[r2SCAN] hexagonal AlN (P63mc, no. 186), Be substituting for Al at the I2 intrinsic stacking fault on (0001), charge state -1: beryllium Bader net charge at the nearest site to the fault plane = 1.73 e, distance between beryllium and its closest atom, for Be on the site nearest the fault plane = 1.841 angstrom, Bader charge on Be in the bulk-like region far from the fault = 1.74 e, shortest bond length of Be in the bulk-like region away from the fault = 1.823 angstrom
[HSE06] Gd,Ce-codoped t-HfO2 (P42/nmc) with 12.5% Gd and 6.25% Ce on the cation sublattice and 3.12% of O sites vacant for charge compensation, fully relaxed, single Hf26Gd4Ce2O62 SQS (remark: the same calculation in r2SCAN+rVV10 missed its lab check; the tetragonal cell is distorted, and is tetragonal only on average): mean static dielectric constant at fixed strain = 29.0, smallest principal static relative permittivity, strain-clamped = 24.7, intermediate principal component of the static permittivity tensor (clamped) = 26.6, largest principal static ε_r at constant strain = 35.8
[scalar-relativistic r2SCAN] two-atom system of uncharged S and Kr in free space, zero of energy at infinitely separated atoms, lowest electronic state obtained (remark: not checked against measurements): interaction energy ΔE_int at 0.2 Å = 10713.3 eV, interaction energy ΔE_int at 0.25 Å = 6581.4 eV, interaction energy ΔE_int at 0.3 Å = 4278.7 eV, interaction energy ΔE_int at 0.35 Å = 2937.0 eV, interaction energy ΔE_int at 0.4 Å = 2113.4 eV, interaction energy ΔE_int at 0.45 Å = 1564.7 eV
[RPBE//r2SCAN+rVV10] CuCl2(001), reaction Cu* + 2 Cl* + HCOOH(g) → Cu vacancy + CuCl(HCOO)(g) + HCl(g) at a top Cu atom (originally bonded to 4 Cl), 1.67 nm² cell (remark: r2SCAN+rVV10 missed its lab check on which materials etch; a lower magnetic state may exist; its electronic state is in doubt): energy change of the overall reaction per etched atom = 1.54 eV
[ωB97M-V//PBE0-D3(BJ)] gas-phase reaction GeEt4 + NH3 → GeEt3(NH2) + C2H6 (remark: not checked against measurements): ΔH_rxn at 298 K = -23.5 kJ mol⁻¹, G(products) − G(reactants) at 298 K and 1 bar = -30 kJ mol⁻¹, G(products) − G(reactants) at 500 K and 1 bar = -36 kJ mol⁻¹, G(products) − G(reactants) at 700 K and 1 bar = -42 kJ mol⁻¹
[LDA] Ruddlesden-Popper form of Ba3Sn2O7, I4/mmm symmetry, relaxed to zero stress, a ≤ b along the ideal RP parent axes (remark: the same calculation in r2SCAN+rVV10 missed its lab check): a-axis soft-mode frequency = 126 cm⁻¹, soft-mode frequency ω_s in the b direction = 126 cm⁻¹, c-axis soft-mode frequency = 151 cm⁻¹, fractional soft-mode contribution to ε_ion along a = 0.22, relative contribution of the soft mode to the lattice dielectric constant along b = 0.22, soft-mode fraction of the ionic dielectric tensor component ε_ion,cc = 0.40
[PBEsol] Sr-doped tetragonal (P42/nmc) Hf0.5Zr0.5O2 with Sr on 3.12% of cation sites and compensating vacancies on 1.56% of O sites, in-plane lattice fixed to the polar phase's (001) plane at -1% biaxial strain, most stable orientation of this phase, one Zr16Hf15SrO63 special quasirandom structure (remark: not checked against measurements): mean high-frequency relative permittivity = 5.32
[r2SCAN ΔSCF on r2SCAN+rVV10 geometries] Ru(0001) with one fcc-bound H atom per top-layer Ru atom, Hf atom (in C11H24HfN3, which has no bond to the surface; bonded to 3 N and 5 C) of reacted HfCp(NMe2)3 (turned into C11H24HfN3 (with H from the slab, with no bond to the surface)), adsorbate coverage of 0.99 per nm² (remark: its lab check passed, but had no case like this; its calibration, in a metal, may not carry over; other products may be lower; the hole is probably overscreened in this small cell; a charge-transfer final state, so the main line may lie higher; less sure for a transition metal in a compound): E_B(Hf 4f7/2) (E_F = 0, calibrated to one experimental line) = 16.58 eV